Computed values

formula; symmetry; system; method; result
iron palladium (FePd); I41/amd, no. 141; (001) biaxial strain, ε = +1%; HSE06; lowest optical phonon at the zone centre (negative if imaginary) -213.6 cm⁻¹
Sr4SeTe3; Cmmm, no. 65; -; GAM; formation energy -1.44 eV per atom
Ag2GaBSe4; I-4, no. 82; -; PET-OMAD-S (machine-learned potential); "elastic constant C44 16.28 GPa; Poisson's ratio (Hill average) 0.382; longitudinal speed of sound in a polycrystal 3.894 km/s; transverse speed of sound in a polycrystal 1.704 km/s; elastic Debye temperature 206.3 K"
GaBAs2; R3m, no. 160; -; HSE06; calculated smallest direct gap 1.138 eV